Simulation summary

MoPt5Cu4 intermetallic [P4/mmm, No. 123], palladium-on-platinum substitution (site 2 of 3), with 20% palladium; HISS; D(E) averaged from about 0.4 eV below to about 0.4 eV above E_F: 0.425 states/eV per atom
tantalum niobium silver sulfide (TaNbAgS4), neutral silver-on-niobium antisite defect in a sheet, 28-atom supercell; HSE06; D(E) averaged from about 0.4 eV below to about 0.4 eV above E_F: 0.315 states/eV per atom
Sc4HfRu intermetallic [P4/mmm, No. 123], tungsten-on-scandium substitution (13-fold site), on 1 of 16 sublattice sites; GAM; D(E) averaged from about 0.4 eV below to about 0.4 eV above E_F: 1.120 states/eV per atom
HfVS2Se2, neutral missing selenium atom in a sheet, 36-atom supercell; PBEsol; D(E) averaged from about 0.4 eV below to about 0.4 eV above E_F: 0.427 states/eV per atom; spin polarization near the Fermi level: 45.04 %; net spin magnetic moment per cell: 7.595 Bohr magnetons; maximum local spin moment: 1.294 Bohr magnetons